* wurtzite GaN, lithium substitutional on gallium neighboring a manganese substitutional on gallium, -2 charge state, spin-2, near-Cs symmetry: HSE06 sum of Ga atomic spin populations 0.11 electrons, sum of Li atomic spin populations 0.00 electrons, sum of Mn atomic spin populations 3.88 electrons, sum of N atomic spin populations 0.02 electrons
* monoclinic Ga<sub>2</sub>O<sub>3</sub>, tin substitutional on gallium neighboring interstitial oxygen, defect charge 0, S = 1/2, Ga position (6 × O, d<sub>avg</sub> = 2.00 Å), ~C1 point symmetry: r2SCAN on HSE06 geometries (remark: this charge is never the stable one) sum of Ga atomic spin populations -0.02 electrons, sum of O atomic spin populations 1.03 electrons, sum of Sn atomic spin populations -0.01 electrons
* rutile GeO<sub>2</sub> (P4<sub>2</sub>/mnm), gallium substitutional on germanium neighboring a silicon substitutional on germanium, +1 charge state, spin-1, near-Cs symmetry: r2SCAN on HSE06 geometries sum of Ga atomic spin populations -0.01 electrons, sum of Ge atomic spin populations -0.05 electrons, sum of O atomic spin populations 2.07 electrons, sum of Si atomic spin populations -0.01 electrons